PBEsol run on perovskite CaTiO3 with 1 Sc_Ti and 1 Ta_Ti substitutions in 8 formula units, lowest-energy config. found, stress σ = 0, s.g. P1 (remark: not checked against measurements) finished: lowest zone-center optical phonon frequency of the 40-atom cell without LO-TO splitting = 51 cm^-1, highest Γ-point optical phonon frequency (40-atom cell, without LO-TO splitting) = 832 cm^-1
PBEsol run on rutile TiO2, (001) film clamped to the lattice of RuO2, space group P42/mnm (remark: not checked against measurements) finished: lowest zone-center optical phonon frequency of the 24-atom cell without LO-TO splitting = 49 cm^-1, highest Γ-point optical phonon frequency (24-atom cell, without LO-TO splitting) = 846 cm^-1
PBEsol run on (Zn, Ta) co-doped rutile TiO2 with 1 Zn and 2 Ta on Ti sites in 8 formula units, lowest-energy ordering found, stress-free Imm2 structure (remark: not checked against measurements) finished: lowest zone-center optical phonon frequency of the 24-atom cell without LO-TO splitting = 29 cm^-1, highest Γ-point optical phonon frequency (24-atom cell, without LO-TO splitting) = 849 cm^-1
PBEsol run on rutile TiO2 with 1 Hf for Ti in 8 formula units, (001) film at -2% biaxial strain, space group C2/m (remark: not checked against measurements) finished: lowest zone-center optical phonon frequency of the 24-atom cell without LO-TO splitting = 45 cm^-1, highest Γ-point optical phonon frequency (24-atom cell, without LO-TO splitting) = 843 cm^-1
PBEsol run on rutile polymorph of TiO2, (101) film, in-plane lattice fixed 25% of the way from stress-free to that of RhO2, P21/c structure (remark: not checked against measurements; its symmetry isn't settled) finished: lowest zone-center optical phonon frequency of the 24-atom cell without LO-TO splitting = 7 cm^-1, highest Γ-point optical phonon frequency (24-atom cell, without LO-TO splitting) = 800 cm^-1
PBEsol run on (001)-oriented rock-salt SrO/BaO superlattice, I4/mmm symmetry, alternating blocks of 2 and 1 cation planes, mechanically free (remark: not checked against measurements) finished: lowest zone-center optical phonon frequency of the 24-atom cell without LO-TO splitting = 51 cm^-1, highest Γ-point optical phonon frequency (24-atom cell, without LO-TO splitting) = 457 cm^-1
PBEsol run on rutile TiO2 with 1 Pb for Ti and 1 O vacancy in 16 formula units, lowest arrangement found, stress-free, space group Cm (remark: not checked against measurements; the rutile cell is partly reconstructed; the rutile cell can't hold a distortion that may lower it) finished: lowest zone-center optical phonon frequency of the 47-atom cell without LO-TO splitting = 61 cm^-1, highest Γ-point optical phonon frequency (47-atom cell, without LO-TO splitting) = 843 cm^-1
PBEsol run on TiO2 (rutile phase, 8-f.u. supercell, 1 Ti replaced with Zr), film orientation: (001), biaxial strain: 0%, SG: C2/m (remark: not checked against measurements) finished: lowest zone-center optical phonon frequency of the 24-atom cell without LO-TO splitting = 30 cm^-1, highest Γ-point optical phonon frequency (24-atom cell, without LO-TO splitting) = 800 cm^-1
PBEsol run on perovskite SrTiO3 with 1 Ba for Sr in 4 formula units, (111) film at 0% biaxial strain, space group Pm (remark: not checked against measurements; for one orientation of the dopants) finished: lowest zone-center optical phonon frequency of the 20-atom cell without LO-TO splitting = 36 cm^-1, highest Γ-point optical phonon frequency (20-atom cell, without LO-TO splitting) = 814 cm^-1
PBEsol run on perovskite-type SrTiO3, pseudomorphic (001) layer on SrVO3, I4cm symmetry (remark: not checked against measurements) finished: lowest zone-center optical phonon frequency of the 20-atom cell without LO-TO splitting = 92 cm^-1, highest Γ-point optical phonon frequency (20-atom cell, without LO-TO splitting) = 837 cm^-1
PBEsol run on anatase TiO2 with 2 Ba for Ti and 2 O vacancies in 8 formula units, lowest arrangement found, stress-free, space group P-1 (remark: not checked against measurements; the anatase cell is probably only metastable) finished: lowest zone-center optical phonon frequency of the 22-atom cell without LO-TO splitting = 32 cm^-1, highest Γ-point optical phonon frequency (22-atom cell, without LO-TO splitting) = 888 cm^-1
PBEsol run on Ruddlesden-Popper phase Ca3Hf2O7, stress-free, space group Cmc21 (remark: not checked against measurements) finished: lowest zone-center optical phonon frequency of the 24-atom cell without LO-TO splitting = 77 cm^-1, highest Γ-point optical phonon frequency (24-atom cell, without LO-TO splitting) = 772 cm^-1